formula  space group  functional  result
TmMoO4Cl  C2/m  DFT-r2SCAN  elastic constant (C44) 16.9 GPa; elastic constant (C55) 39.6 GPa; elastic constant (C66) 3.3 GPa; elastic constant (C15) 9.5 GPa; elastic constant (C25) -2.1 GPa; elastic constant (C35) -3.9 GPa
monoclinic AgAuTeS₃  No. 11  DFT-r2SCAN  elastic constant (C46) 7.7 GPa
orthorhombic tellurium trioxide  No. 62  DFT-r2SCAN  elastic constant (C11) 283 GPa; elastic constant (C12) -16.1 GPa; elastic constant (C13) 119 GPa; elastic constant (C22) 464 GPa; elastic constant (C23) -48.6 GPa; elastic constant (C33) 223 GPa
tetragonal Ti₅Mn₄Pt  No. 123  DFT-r2SCAN  elastic constant (C11) 253 GPa; elastic constant (C12) 58.6 GPa; elastic constant (C13) 66.6 GPa; elastic constant (C33) 252 GPa; elastic constant (C44) 63.0 GPa; elastic constant (C66) 71.3 GPa
rhombohedral Sr₆PdCu  No. 148  DFT-r2SCAN  elastic constant (C15) -0.2 GPa
alpha-ZnP2O6  C2/c  DFT-r2SCAN  elastic constant (C11) 143 GPa; elastic constant (C12) 49.4 GPa; elastic constant (C13) 53.9 GPa; elastic constant (C22) 120 GPa; elastic constant (C23) 58.6 GPa; elastic constant (C33) 214 GPa
monoclinic Sc₅GeSe₅  No. 12  DFT-r2SCAN  elastic constant (C46) -0.3 GPa
monoclinic Y₄CoSe₂S  No. 10  DFT-r2SCAN  elastic constant (C44) 56.9 GPa; elastic constant (C55) 53.9 GPa; elastic constant (C66) 45.1 GPa; elastic constant (C15) -8.3 GPa; elastic constant (C25) 17.8 GPa; elastic constant (C35) 2.2 GPa
belloite (Cu(OH)Cl)  -  r2SCAN+rVV10  elastic constant (C46) -11.3 GPa
triclinic Cs₄MnAs₂S₈  No. 2  r2SCAN+rVV10  elastic constant (C24) -0.7 GPa; elastic constant (C25) 2.3 GPa; elastic constant (C26) -2.3 GPa; elastic constant (C34) 0.4 GPa; elastic constant (C35) 3.8 GPa; elastic constant (C36) -0.8 GPa
tetragonal YFeRh₄Ga₂  No. 123  DFT-r2SCAN  elastic constant (C11) 264 GPa; elastic constant (C12) 128 GPa; elastic constant (C13) 146 GPa; elastic constant (C33) 230 GPa; elastic constant (C44) 73.0 GPa; elastic constant (C66) 92.2 GPa
monoclinic MnRhTiSe₄  No. 8  DFT-r2SCAN  elastic constant (C11) 104 GPa; elastic constant (C12) 42.3 GPa; elastic constant (C13) 40.6 GPa; elastic constant (C22) 131 GPa; elastic constant (C23) 46.3 GPa; elastic constant (C33) 122 GPa
monoclinic ZrTi₂Ni₂Pd₂As₄  No. 6  DFT-r2SCAN  elastic constant (C44) 68.5 GPa; elastic constant (C55) 63.5 GPa; elastic constant (C66) 71.1 GPa; elastic constant (C15) -3.1 GPa; elastic constant (C25) 2.1 GPa; elastic constant (C35) -8.4 GPa
monoclinic CdMoO₂(PO₄)  No. 14  r2SCAN+U  elastic constant (C46) 2.4 GPa
CaPd4ZnAl2  R-3m  DFT-r2SCAN  elastic constant (C11) 189 GPa; elastic constant (C12) 97.5 GPa; elastic constant (C13) 57.1 GPa; elastic constant (C33) 82.4 GPa; elastic constant (C44) 35.0 GPa; elastic constant (C14) -15.9 GPa
monoclinic CaSe₂  No. 15  r2SCAN+rVV10  elastic constant (C46) 1.3 GPa